DFT results

1. BOCl [Pca2<sub>1</sub>, #29]: r2SCAN+D4 net magnetic moment 0.00 μB/atom